Simulation summary

1. CuO (space group P42/mmc): SevenNet-0 (machine-learned potential) incompressibility 138 GPa
2. tetragonal GeO2, Te at the O position (Te(O)), 1/32 substitution: GGA-PBEsol energy of substitution 9.0 eV
3. Cu3AsSe4 (space group P-43m): r²SCAN ΔE_f -0.2 eV atom⁻¹; vs lab value: Cu3AsSe4 (I-42m): formation enthalpy = -157.2 kJ/mol, or -0.2037 eV/atom (298 K, EMF)
4. cubic HfNiGe (space group F-43m), neutral Ni self-interstitial (Ni(i)), pure-element reservoirs, 24-atom supercell: LDA (remark: doubtful: it includes the strain energy of another functional's geometry) formation enthalpy 0.5 eV
5. orthorhombic W2B3 (space group Imm2), (010) slab, slab thickness = 12.3 Å: GGA-PBEsol computed band-gap energy 0.0 eV
6. rhombohedral Ga3AlAs3Sb (space group R3m): GGA-PBEsol modulus of rigidity (Hill average) 36.73 GPa, Young's modulus E in the Hill approximation 92.53 GPa, elastic constant C11 118.5 GPa, elastic constant C12 41.03 GPa, elastic constant C13 32.21 GPa, elastic constant C33 129.2 GPa
7. monoclinic In2Ti2O7 (space group C2/m), (110) slab, slab thickness = 10.4 Å: MACE-MPA-0 (machine-learned potential) surface energy 0.9 J m⁻²
8. Ca2Pt3CuAl4 (space group C222), Cd substituting for Al (site 1 of 3), 1 in 12: r2SCAN+rVV10 energy of substitution 1.2 eV
9. trigonal Sn2Sb2Se5 (space group P-3m1), neutral Sb-site vacancy (V(Sb)), 36-atom simulation cell: r2SCAN+rVV10 average nearest-neighbor outward relaxation at the defect site 0.062 Å, maximum host-atom displacement 0.239 Å
10. monoclinic Sr2FeAs2O6 (space group C2/m), neutral O-site vacancy (V(O)) (3-fold site), 33-atom simulation cell: GGA-PBEsol total magnetic moment per cell 12 Bohr magnetons, largest single-site spin moment (m_max) 3.380 Bohr magnetons
11. tetragonal Pb5Se4Te (space group I4/mmm): HSE computed direct band gap 0.672 eV
12. trigonal Ti3TaAl2N2 (space group P3m1): GGA-PBEsol electronic DOS in a window of about ±0.4 eV centered on the Fermi energy 0.420 states/eV per atom